We ran DFT-r2SCAN on InB3As4 [Cm] and found that its ρ is 5.481 g/cm3, its mean nearest-neighbor separation is 2.138 angstrom, its lattice constant a is 12.01 angstrom, its b-axis length is 3.570 angstrom, its cell parameter along the c axis is 6.399 angstrom and its interaxial angle β in the conventional cell is 99.21 deg.